Computed values

- Co₃C₂ [P6₃/mmc, no. 194]: r2SCAN calculated energy band gap 0.0 eV
- PdTi₃O₈ [P2/m, no. 10]: HSE06 formation enthalpy -2.4 eV/atom
- MnFePd₂ [P4/mmm, no. 123]: r2SCAN maximum local moment m_max 4.07 μB, saturation magnetic polarisation J_s 0.00 T, spin polarization ratio at the Fermi energy (absolute value) 0.00 %, E(lowest non-FM order) − E(FM) -71 meV per magnetic atom
- CuAlSn2O6 [P42/mnm]: r2SCAN+rVV10 calculated energy band gap 0.0 eV
- TaWMn₃Si [P6₃mc, no. 186]: r2SCAN formation enthalpy -0.2 eV/atom
- PtSe [P42/mmc]: r2SCAN B_0 118 GPa
- BaZnSb₂O₅ [P2₁/c, no. 14]: r2SCAN crystallographic density D_x 4.75 g/cm^3, formation energy with respect to competing phases 88 meV/atom, E_coh per atom 4.35 eV/atom
- γ-Si3N4 [Fd-3m], (311) surface: r2SCAN (remark: may be polar) surface energy per unit area 3.2 J m-2; vs measured: Si3N4 (phase not stated): mean surface energy 1.8 J/m² (powder, clean, not oxidised)
- Pt2Ga3Si [Pn-3m]: r2SCAN shear modulus G 23 GPa, modulus of elasticity 66 GPa
- ZrIBr [R3m, no. 160]: HSE06 calculated min. direct gap 1.78 eV, calculated band gap with SOC 0.99 eV
- Mn₂Fe₈O₅(PO₄)₅ [C2/c, no. 15]: r2SCAN+U B_0 154 GPa
- Ca₃Cu₄O₇ [Cmmm, no. 65]: r2SCAN+U formation enthalpy -1.9 eV/atom
- Sr₂Y₂CP₂ [P4mm, no. 99]: r2SCAN crystallographic density D_x 3.55 g/cm^3, formation energy with respect to competing phases 37 meV/atom, E_coh per atom 4.84 eV/atom, total DOS at the Fermi energy 0.26 per eV per atom
- silver metatitanate (Ag₂TiO₃) [Cmc2₁, no. 36]: r2SCAN r2SCAN electronic dielectric constant 4.93
- Ti₃N₂ [R3̄c, no. 167]: r2SCAN B_0 241 GPa
- Ag₂CuVTe₄ [P4̄2m, no. 111]: r2SCAN+rVV10 O₂ uptake by weight in the first reaction step 1.9 %
- Nb₃Mn₃BeSi₂ [P6̄2m, no. 189], (101̄0) surface plane: r2SCAN work function 3.9 eV
- Nb₈C [P3̄m1, no. 164]: r2SCAN crystallographic density D_x 8.20 g/cm^3, formation energy with respect to competing phases 214 meV/atom, E_coh per atom 6.55 eV/atom, total DOS at the Fermi energy 1.01 per eV per atom
- MnFe [P4/mmm, no. 123]: r2SCAN net magnetization 1.2 Bohr magnetons per atom
- GeIr2O6 [P2/c]: r2SCAN maximum local moment m_max 0.23 μB, saturation magnetic polarisation J_s 0.00 T, spin polarization ratio at the Fermi energy (absolute value) 0.00 %, E(lowest non-FM order) − E(FM) -8 meV per magnetic atom
- Zr₂As₂Te [Immm, no. 71]: r2SCAN+rVV10 mean atomic volume 22 Å³ per atom
- KCuFe₂Se₄·H₂O [P4₁, no. 76]: r2SCAN formation enthalpy -0.7 eV/atom
- MoGaB [Cmmm]: r2SCAN formation enthalpy -0.3 eV/atom
- Ga₂SiO₅ [Pnma, no. 62], non-spin-polarized: r2SCAN formation enthalpy -2.4 eV/atom
- CrTiF₈ [P1̄, no. 2]: r2SCAN+U+rVV10 crystallographic density D_x 3.27 g/cm^3, formation energy with respect to competing phases 9 meV/atom
- CoPt₄Be₃ [I4/mmm, no. 139]: r2SCAN B_0 217 GPa
- CeY2H6 [Immm]: r2SCAN formation enthalpy -0.7 eV/atom
- UReO₆ [P2₁/m, no. 11]: r2SCAN+rVV10 mean atomic volume 15 Å³ per atom
- YInTiO₅ [P4/mmm, no. 123]: r2SCAN net magnetization 0.0 Bohr magnetons per atom
- TiGaSn [P4/nmm, no. 129]: r2SCAN formation enthalpy -0.3 eV/atom
- ZnFeZrS₇ [Pm, no. 6], non-spin-polarized: r2SCAN+rVV10 crystallographic density D_x 4.07 g/cm^3, E_coh per atom 4.15 eV/atom, total DOS at the Fermi energy 0.165 per eV per atom
- CrVO(PO4) [C2/c]: HSE06 HSE06 mean altermagnetic band splitting 0.071 eV